Calculated properties

HSE06 on r2SCAN geometries run on amorphous InGaZnO4 of low density (5.53 g/cm³), In atom (bonded to 6 O at 2.15 to 2.25 Å), defect-free, quenched sample 2 (remark: such values missed their lab check, which had only other elements; a learned potential made the glass; the sign means little, as η is near 1) finished: quadrupole coupling C_Q of ¹¹⁵In = -133 MHz